First-principles data

ZrHf₃CN₃ (space group R3m, no. 160), uniaxial [0001] strain of -1% | PBE | lattice parameter a 3.248 Å | unit-cell parameter c 31.43 Å | mass per unit volume 11.81 g/cc | average distance from each atom to its closest neighbor 2.266 Å | minimum first-shell distance around Zr 2.302 Å | longest Zr bond length in the first coordination shell 2.349 Å
Ag₃Ta (space group Pm3̄m, no. 221), uniaxial [111] strain of +3% | EAM (force field) | atomic volume 17.4 Å³ per atom